* Si3Ge2C3 (C2, #5): hybrid DFT (HSE06) (remark: doubtful: it includes the strain energy of another functional's geometry) mixing enthalpy with respect to I-42m Si5C3 and I-42m Ge5C3 28.02 meV/atom